the gas-phase dissociative electron attachment e⁻ + ZnCpEt → ZnEt⁻ + Cp; ωB97M-V//ωB97X-D3(BJ) (remark: not checked against measurements); E$_{th}$ (thermochemical, 0 K): 2.28 eV